{"formula": "W7Co6 (10-11) surface", "sg": "R-3m, rhombohedral", "case": "8.1 Å film", "xc": "DFT (PBEsol)", "density of states N(E) averaged over approximately EF ± 0.2 eV [states/eV per atom]": 1.134}
{"formula": "Ba2LaAg6", "case": "(10-10) film, about 7 Å thick ({11-20} on the underlying hexagonal axes)", "xc": "DFT (r2SCAN)", "remark": "doubtful", "density of states N(E) averaged over approximately EF ± 0.2 eV [states/eV per atom]": 0.677}
{"formula": "Ag8Al (100) surface", "sg": "I4/mmm, tetragonal", "case": "12.8 Å film", "xc": "DFT (PBEsol)", "remark": "doubtful", "density of states N(E) averaged over approximately EF ± 0.2 eV [states/eV per atom]": 0.293}
{"formula": "TiRhGe", "case": "(11-20)-oriented film, about 9 Å thick (on the ordered crystal's own axes), with Co for the outermost Rh", "xc": "DFT (r2SCAN)", "density of states N(E) averaged over approximately EF ± 0.2 eV [states/eV per atom]": 0.576, "degree of spin polarisation around EF [%]": -5.93, "maximum local spin moment [μB]": 1.720}
{"formula": "ZrPd2In", "case": "(110)-oriented film, about 7 Å thick, with Ga for the outermost In", "xc": "DFT-LDA", "remark": "doubtful", "density of states N(E) averaged over approximately EF ± 0.2 eV [states/eV per atom]": 0.692}
{"formula": "Sr2Pt2In (010) surface", "sg": "C2/c, monoclinic", "case": "5.9 Å film", "xc": "DFT (r2SCAN)", "density of states N(E) averaged over approximately EF ± 0.2 eV [states/eV per atom]": 0.515}
{"formula": "Pt5Cu4 (100) surface", "sg": "I4/mmm, tetragonal", "case": "8.1 Å film", "xc": "MGGAC", "density of states N(E) averaged over approximately EF ± 0.2 eV [states/eV per atom]": 0.879}
{"formula": "Ca4Sb2N (100) surface", "sg": "I4/mmm, tetragonal", "case": "9.5 Å film", "xc": "DFT-LDA", "density of states N(E) averaged over approximately EF ± 0.2 eV [states/eV per atom]": 0.963}
{"formula": "TaWMo3 (010) surface", "sg": "Cm, monoclinic", "case": "8.9 Å film", "xc": "DFT (r2SCAN)", "density of states N(E) averaged over approximately EF ± 0.2 eV [states/eV per atom]": 0.722}
{"formula": "HfGaAl (001) surface", "sg": "P4/nmm, tetragonal", "case": "7.0 Å film", "xc": "optB88-vdW", "density of states N(E) averaged over approximately EF ± 0.2 eV [states/eV per atom]": 0.885}
{"formula": "CaCo2Si2 (100) surface", "sg": "I4/mmm, tetragonal", "case": "11.5 Å film", "xc": "DFT (r2SCAN)", "density of states N(E) averaged over approximately EF ± 0.2 eV [states/eV per atom]": 0.557}
{"formula": "MoMnGaC", "sg": "P-3m1, trigonal", "xc": "DFT-LDA", "density of states N(E) averaged over approximately EF ± 0.2 eV [states/eV per atom]": 0.419, "degree of spin polarisation around EF [%]": -38.74, "maximum local spin moment [μB]": 2.413}